At the optB88-vdW//rev-vdW-DF2 level, the reaction MoO(PhMe)* → Mo(PhMe)* + O* on Mo(110) (remark: this method puts whole depositions too far uphill) shows a reaction energy E_rxn, non-interacting separate adsorbates of -0.16 eV.

At the r2SCAN on r2SCAN+rVV10 geometries level, the reaction Al-N + H2O → Al-OH + H-N of one molecule with one Al-N bond in glassy Al3O3N (mean over 3 typical bonds) (remark: the same calculation in r2SCAN+rVV10 missed its lab check on reaction energies; a learned potential made the glass; the search is unsure in glasses with a metal; many such bonds gave no path; at some sites the attacked bond doesn't fully break) shows a net reaction energy E_rxn (reference: molecule in vacuum and empty glass matrix, negative values favorable) of 0.61 eV.